Computed values

RPBE//rev-vdW-DF2 gives the reaction MoH2Cp2* + H* → MoHCp2* + H2* on Si-terminated Mo3Si(110) (remark: this method puts whole depositions too far uphill) a reaction energy relative to isolated adsorbed species, without coadsorbate interactions of -0.35 eV. r²SCAN on r²SCAN+rVV10 geometries gives a surface Ga atom (bonded to 4 O, and to O of the adsorbate; 1.6 Å below the adsorbate-free surface's top heavy atom) beside reacted H2O (split into OH (on Ga and In) and H (on O)) on bare a-InGaZnO₄ surface (θ = 0.86 nm⁻²) (remark: one small patch, and a learned potential made the glass; other products may be lower) a net Bader charge of the gallium atom in the ground state of 1.89 e and a Ga Bader charge (core-hole state, incl. hole charge) of 2.26 e. r²SCAN+rVV10//rev-vdW-DF2 predicts that the reaction CoH(PF3)4(g) + 2 SiH4(g) → CoSi2(s) + 4 PF3(g) + 9/2 H2(g) (remark: this method missed its lab check, putting depositions too far uphill) has an electronic contribution to the reaction energy of 1.22 eV, a thermodynamic driving force as ΔG of reaction at 200 °C, each gas at 1 bar of -2.72 eV, a thermodynamic driving force as ΔG of reaction at 300 °C, each gas at 1 bar of -3.45 eV and a thermodynamic driving force as ΔG of reaction at 400 °C, each gas at 1 bar of -4.19 eV. DFT (r2SCAN) gives nickel at the Σ5 [001](310) symmetrical tilt grain boundary in fcc rhodium (replacing Rh, 1.09 solute atoms per nm²) (remark: the functionals differ on the solute's moment) a Ni impurity moment of 0.68 μB. one-shot HSE06 on r²SCAN+rVV10 orbitals and geometries predicts that a freestanding TiO₂ thin film with (001) surfaces and 10 cation layers derived from the orthorhombic α-PbO₂-type structure (Pbcn) (indexing cell: 4.5 × 5.5 × 4.9 Å, adsorbates: none) (remark: not checked against measurements; one-shot gaps come out too wide in this compound; the k-mesh can miss a band edge) has an electron affinity (EA) based on the bulk conduction band edge, averaged over the top and bottom surfaces of 3.52 eV. DFT (r2SCAN) predicts that rhombohedral aluminium oxide (Al₂O₃) (R3̄c) (α-Al2O3 structure type, compressed along [0001] under uniaxial stress conditions) (remark: past the first instability in r2SCAN) has a lateral strain ε_lat normal to the plane containing the load axis and [21̄1̄0] at 24% longitudinal compressive strain of 7.2 %, a lateral strain ε_lat normal to the plane containing the load axis and [21̄1̄0] at 26% longitudinal compressive strain of 8.0 %, a lateral strain ε_lat normal to the plane containing the load axis and [21̄1̄0] at 28% longitudinal compressive strain of 9.0 % and a lateral strain ε_lat normal to the plane containing the load axis and [21̄1̄0] at 30% longitudinal compressive strain of 9.8 %. HSE06 (relaxed in HSE06) gives a single Cl-for-O substitution in an amorphous oxide with cation composition In:Ga:Zn = 10:1:1 (O site, d(O–Ga) = 1.86, 1.87 Å and d(O–Zn) = 1.97 Å in the pristine structure, EF = E_CBM, chemical potentials from ½Cl₂ and ½O₂) (remark: a learned potential made the glass; not checked against measurements; one site in one model; includes a lasting rearrangement of the glass) a formation energy of the defect in the +1 charge state of 0.95 eV. LAK on r²SCAN geometries predicts that an In atom (bonded to 6 O; 3.64 Å from the defect) at an O vacancy (charge +2; the missing O was bonded to 2 In and 2 Ga; nearest metals Ga at 2.2 Å, In at 2.6 Å, In at 2.7 Å, Ga at 2.7 Å and Ga at 3.4 Å) in a-In-Ga-O (cation ratio In:Ga = 2:1) (remark: such values missed their lab check, which had only other elements; a learned potential made the glass) has a quadrupole coupling constant C_Q of ¹¹⁵In of -209 MHz. ωB97M-V//ωB97X-D3(BJ) gives the gas-phase dissociative electron attachment e⁻ + IrMe(CO)4 → Ir(CO)4 + CH3⁻ (remark: not checked against measurements) a 0 K thermochemical limit for the reaction of 2.32 eV. a collision-limit estimate on ωB97M(2)//PBE0-D3(BJ) gives the gas-phase reaction Fe(allyl)2 → Fe(allyl) + allyl (remark: not checked against measurements; far from the other functionals; a ground state's spin is unsure) an upper-limit estimate of log10(k∞ / s⁻¹) at T = 200 °C of -22.1, an upper-limit estimate of log10(k∞ / s⁻¹) at T = 300 °C of -14.8 and an upper-limit estimate of log10(k∞ / s⁻¹) at T = 400 °C of -9.6. binary-encounter-Bethe (BEB) theory on Hartree-Fock orbitals with an ωB97M-V threshold gives gaseous BiI (name: bismuth monoiodide) (remark: not checked against measurements) a total electron ionization cross section at 8 eV of 0.0679 Å², a total electron ionization cross section at 10 eV of 0.892 Å², a total electron ionization cross section at 12 eV of 2.42 Å², a total electron ionization cross section at 15 eV of 4.77 Å², a total electron ionization cross section at 20 eV of 7.42 Å² and a total electron ionization cross section at 30 eV of 10.1 Å². DFT (r2SCAN) gives a Zn atom (bonded to 4 O; 2.61 Å from the defect) at an O vacancy (charge +2; the missing O was bonded to 4 Zn; nearest metals Zn at 2.2 Å, Zn at 2.3 Å, Zn at 2.5 Å, Zn at 2.6 Å and Zn at 2.7 Å) in amorphous 1:3:6 indium-gallium-zinc oxide (remark: not checked against measurements; a learned potential made the glass; without the cell's charged background, about 0.2 eV higher per unit of positive charge; with the core hole its sign may differ) an initial-state chemical shift of the Zn 1s binding energy from its mean in the defect-free film of 0.64 eV and a Zn 1s BE shift (initial state only, same atom, defective minus pristine) of 0.83 eV.